DFT-HSE06 predicts that AlPO4 (P21) has a computed least direct gap of 7.44 eV.
AFQMC on cohesion (with the RPA's size correction) predicts that YCuSeS (P3m1) has a cohesive energy by AFQMC of 4.954 eV per atom and a share of the cohesive energy that comes from correlation of 35 %.
the RPA on formation and cohesion (on r2SCAN's orbitals) predicts that Sr7Zr(BO3)6 (R-3) (remark: from hcp Zr) has a formation energy by the RPA of -3.15 eV per atom.
DFT-r2SCAN predicts that the (011) farringtonite Mg3(PO4)2 surface has an ionization potential of 7.22 eV.
r2SCANh gives PbAlO(BO3) (Pnma) a formation energy of -2.55 eV per atom.
DFT-r2SCAN gives the (130) Ni2PdP surface (Cmcm) (no spin) a work function of 4.97 eV.
r2SCAN+rVV10 gives RbHo2Cu3S5 (Cmcm) a density of 5.80 g/cm³ and an energy above competing phases of -3 meV/atom.
DFT-r2SCAN predicts that Fe3Zn5 (Cmmm) has a volume of 12.8 Å³ per atom.